First-principles data

At the PET-OMAD-S (machine-learned potential) level, CdHg₃O₄ (Pm3̄m, No. 221) (remark: doubtful: the cell and its end members may not have kept one structure) shows a mixing enthalpy with respect to Fm3̄m CdO and Fm3̄m HgO of 4.634 meV atom⁻¹.